First-principles data

A defect pair of a C substitutional on B and a Mg substitutional on B in h-BN (at the measured lattice, charge 0, atom: Mg with 4 N at 1.88 to 2.20 Å, part of the defect) was studied in DFT-r2SCAN, where its net Bader charge on Mg in the ground state equals 1.61 e.

Within DFT-r2SCAN, vacancy-mediated Mg diffusion in TaN (space group P-62m) (substituting for Ta, as a complex with a vacant Ta site) is found to have a Bader charge on Mg at the saddle point of 1.73 e, a μ(Mg) at the transition state of 0 μ_B, a relaxation volume at the saddle point of 0.2 Å³ and a closest Mg-N contact in the saddle-point configuration of 2.10 Å.